Simulation summary

* ScMgB4 in Pmmm: r2SCAN bulk elastic modulus 175 GPa
* diarsenic pentaselenide in Cc: HSE06 calculated direct band gap 1.50 eV
* AgHg2GaTe4 in I-42m: HSE06+D3 V/N 31 Å^3/atom
* TlCuTiS3 (041) surface in Cmcm: r2SCAN surface energy σ 0.3 J/m2
* CrNb2O6 in P42/mnm: an independent-particle absorption spectrum (r²SCAN, shifted to HSE06's gap) Δn(ω→0) in the IPA 0.427, variation of the optical absorption onset with polarisation 0.09 eV, independent-particle refractive index in the long-wavelength limit 2.74, IPA optical dielectric constant 7.52, photovoltaic efficiency limit for an absorber thickness of 50 nm 9.7 %, calculated blueshift of the optical absorption onset from the electronic band gap 0.35 eV
* rhombohedral tungsten disulphide: r²SCAN+rVV10 magnetic moment per atom 0.0 μB/atom
* sodium metaborate in R-3m: r2SCAN ρ_calc 2.06 g/cc, signed distance to the hull of all other phases (positive above) 164 meV/atom, cohesive energy 5.51 eV atom⁻¹ [measured: NaBO2 (hexagonal, R-3c): density = 2.464 g/cm³]
* Ga2MoO6 in P42/mnm: r2SCAN modulus of elasticity in shear 104 GPa, modulus of elasticity in tension 269 GPa
* HfZrO4 in P-4m2: r2SCAN V/N 11 Å^3/atom
* Ag2S3 in Fdd2: HSE06 with spin-orbit coupling where it matters, at 300 K HSE06 density-of-states hole mass mdh 0.63 m₀, HSE06 electron DOS mass 1.16 m₀
* GdFe3Al2 in P6/mmm: r2SCAN modulus of elasticity in shear 64 GPa, modulus of elasticity in tension 160 GPa
* barium nickel trioxide in P63/mmc, temperature: 300, mass of: Ba, mass: 40.0: Boltzmann equation in PET-MAD, on a structure that the potential relaxed and DFT didn't, with Ba's mass set to 40 κC/(κP + κC) at room temperature (MLIP-based phonon BTE, mass substitution on one element) 1.88 %, four-phonon scattering fraction for heat-carrying phonons at room temperature (BTE, MLIP, one element's mass changed) 10.9 %, κ-weighted median phonon MFP at room temperature with mass substitution on one element (Boltzmann transport, ML force field) 22.7 nm, a-axis lattice thermal conductivity at room temperature (BTE, machine-learned potential, atomic mass of one element modified) 4.18 W/mK, κph,b (300 K, BTE with an ML potential, modified mass for one atomic species) 4.18 W/mK, phonon thermal conductivity in the c direction at room temperature from the Boltzmann transport equation using a machine-learned interatomic potential, with one element's mass altered 34.76 W/mK
* Ag5InSn (31-1) surface in C2/c: r2SCAN vacuum work function 4.2 eV
* TlPN2 in I-42d: r2SCAN ΔHf -0.2 eV atom⁻¹
* Ta2CAs2 in R-3m: vdW-DF3-opt2 V/N 16 Å^3/atom
* CsNbO2F2 in Pc: PBEsol ΔHf -2.9 eV atom⁻¹
* HgCdTe2 (102) surface in I-42d: r2SCAN surface energy σ 0.2 J/m2
* ScMoC2 in R-3m: r2SCAN ρ_calc 6.17 g/cc, signed distance to the hull of all other phases (positive above) 17 meV/atom, cohesive energy 6.67 eV atom⁻¹, DOS at the Fermi level 0.43 per eV per atom
* BaLa2WO7 in P21/c: DD-r²SCANH with spin-orbit coupling calculated bandgap 5.1 eV
* AgAlO2 in Pna21: r²SCAN+rVV10 ρ_calc 5.50 g/cc, signed distance to the hull of all other phases (positive above) 103 meV/atom, cohesive energy 5.27 eV atom⁻¹
* AlSiO2N in Pca21: r2SCAN modulus of elasticity in shear 66 GPa, modulus of elasticity in tension 166 GPa
* TiOsIr2 (110) surface in P4/mmm: r2SCAN vacuum work function 4.5 eV
* CaMg in Pm-3m: r2SCAN bulk resistivity at room temperature 8 μΩ-cm
* NaBe2Bi2 in I4/mmm, start: r²SCAN: G0W0@r²SCAN τe at 2 eV (G₀W₀) 22.4 fs, electron inelastic mean free path λ at 2 eV in the G0W0 approximation 15.4 nm, hot-hole lifetime at 2 eV (G0W0) 5.6 fs, inelastic mean free path (IMFP) of 2 eV holes from G₀W₀ 3.7 nm, electron inelastic mean free path λ at 5 eV in the G0W0 approximation 2.3 nm